Calculated properties

compound  space group  case  theory  result  measured
Co₃ZrSc₂  P3̄m1  substitutional Mn on the Co site (Mn_Co) (next to 4 Sc and 4 Zr), 1 in 18  GGA-PBEsol  cell length a 4.387 Å; unit-cell edge length c 10.73 Å; mean dopant–neighbour distance over the 8 closest atoms 2.685 Å; relative variation of the volume per atom -0.283 %  -
SrPd2Bi2  P-1  Ge substituting for Bi (5-fold site), 1 in 12  GGA-PBEsol  cell length a 4.770 Å; lattice constant b 4.822 Å; unit-cell edge length c 10.63 Å; mean dopant–neighbour distance over the 5 closest atoms 2.466 Å; relative variation of the volume per atom -1.744 %  -
SnGa₂Ti₅  Fmmm  substitutional Ge on the Sn site (Ge_Sn), 1 in 4  r²SCAN  cell length a 9.668 Å; lattice constant b 9.689 Å; unit-cell edge length c 11.55 Å; mean dopant–neighbour distance over the 10 closest atoms 2.756 Å; relative variation of the volume per atom -1.536 %  -
ecandrewsite (TiZnO₃)  -  -  HSE  cell length a 5.067 Å; unit-cell edge length c 13.91 Å; ρ_calc 5.192 g/cm³; average nearest-neighbor distance 1.897 Å; min. internuclear distance 1.865 Å  a = 5.077, c = 13.92 Å (ecandrewsite (ilmenite type), powder), density 5.12 g/cm³ (298 K)
SrLaRu2Ge2  P4mm  Ga substituting for Ge (site 1 of 2), 1 in 8  r²SCAN  cell length a 4.375 Å; unit-cell edge length c 7.173 Å; mean dopant–neighbour distance over the 4 closest atoms 2.543 Å; relative variation of the volume per atom 0.654 %  -
Sn₂InCu  P4/mmm  substitutional Ga on the In site (Ga_In), 12.5% Ga  r²SCAN  cell length a 3.237 Å; unit-cell edge length c 8.593 Å; mean dopant–neighbour distance over the 12 closest atoms 3.336 Å; relative variation of the volume per atom -1.157 %  -
Cu₆PtPdMg₄  R3̄m  -  r²SCAN  cell length a 4.857 Å; unit-cell edge length c 25.86 Å; ρ_calc 7.356 g/cm³; average nearest-neighbor distance 2.593 Å; mean nearest-neighbour (NN) distance of magnesium for a coordination number of 16 2.964 Å  -
HfPdSi  Pnma  In substituting for Si, 1 in 8  r²SCAN  cell length a 6.614 Å; lattice constant b 3.910 Å; unit-cell edge length c 7.634 Å; mean dopant–neighbour distance over the 9 closest atoms 2.778 Å; relative variation of the volume per atom 2.683 %  -
Cu₅Rh₂  C2/c  -  r²SCAN  cell length a 11.45 Å; lattice constant b 4.455 Å; unit-cell edge length c 6.739 Å; ρ_calc 10.13 g/cm³; average nearest-neighbor distance 2.537 Å; β (conventional cell) 93.27 degrees  -
VW2B2  P4/mbm  Hf substituting for V, 1 in 6  r²SCAN  cell length a 5.929 Å; unit-cell edge length c 3.143 Å; mean dopant–neighbour distance over the 4 closest atoms 2.433 Å; relative variation of the volume per atom 2.163 %  -
HfBaS₃  R3̄c  substitutional La on the Ba site (La_Ba), 1 in 6  r²SCAN  cell length a 7.069 Å; unit-cell edge length c 16.89 Å; mean dopant–neighbour distance over the 9 closest atoms 3.222 Å; relative variation of the volume per atom -1.323 %  -
Y₃Mg₂Ca  P4/mmm  -  GGA-PBEsol  cell length a 3.747 Å; unit-cell edge length c 12.57 Å  -